Simulation summary

At the vdW-DF-cx level, orthorhombic ThTeF2 (Pmmn, No. 59) (remark: doubtful: it includes the strain energy of another functional's geometry) shows a ΔEf of -3.05 eV/atom.

According to PBEsol, tetragonal GaCu3 (I4/mmm, No. 139) has a ΔEf of -0.12 eV/atom.

According to LDA, rhombohedral Mo4Ti3 (R-3m, No. 166) (remark: doubtful: it includes the strain energy of another functional's geometry) has a ΔEf of -0.12 eV/atom.

At the rMS-RPBEl level, cubic GaInLa2 (Fm-3m, No. 225) shows a ΔEf of -0.56 eV/atom.